compound, symmetry, system, functional, result
rhombohedral copper gallium telluride (CuGaTe2), R-3m, "(11-20) face, 6.1 Å film", DFT (r2SCAN), N(E) within ~0.2 eV of E_F 0.671 states/eV per atom
rhombohedral TaHf, R-3m, "(11-20) face, 9.1 Å film", DFT (r2SCAN), N(E) within ~0.2 eV of E_F 1.207 states/eV per atom
cobalt (Co), -, "(0001)-oriented slab, about 14 Å thick, with Ni for the outermost Co", vdW-DF-C09, N(E) within ~0.2 eV of E_F 1.111 states/eV per atom; spin polarisation near the Fermi level -70.18 %; maximum spin magnetic moment on a single atom 1.629 μB
MnFeNi2, Pmmm, -, LDA (VWN), N(E) within ~0.2 eV of E_F 1.121 states/eV per atom; spin polarisation near the Fermi level -27.07 %; maximum spin magnetic moment on a single atom 3.069 μB
3R-tantalum disulfide, -, "free-standing 2D crystal, 2 layers", DFT (LDA), N(E) within ~0.2 eV of E_F 0.746 states/eV per atom
cubic RuMo, Pm-3m, "(110) face, 6.6 Å film", r2SCAN+D3(BJ)-ATM, N(E) within ~0.2 eV of E_F 1.075 states/eV per atom; spin polarisation near the Fermi level 23.77 %; maximum spin magnetic moment on a single atom 0.739 μB
monoclinic SnHfSe2Te2, Pm, "free-standing 2D crystal, 2 layers", PBE+D3(BJ), N(E) within ~0.2 eV of E_F 0.245 states/eV per atom
CaCO, -, "(100)-oriented slab, about 9 Å thick", DFT (LDA), N(E) within ~0.2 eV of E_F 0.538 states/eV per atom
orthorhombic AlNb, Cmmm, -, r2SCAN+rVV10, N(E) within ~0.2 eV of E_F 0.419 states/eV per atom
tetragonal cupric oxide (CuO), P42/mmc, "(101) face, 5.1 Å film", DFT (LDA), N(E) within ~0.2 eV of E_F 0.649 states/eV per atom
tetragonal IrZr2, I4/mcm, -, DFT-PBEsol, N(E) within ~0.2 eV of E_F 1.176 states/eV per atom
orthorhombic Pd3Ti2, Cmcm, -, rev-vdW-DF2, N(E) within ~0.2 eV of E_F 0.812 states/eV per atom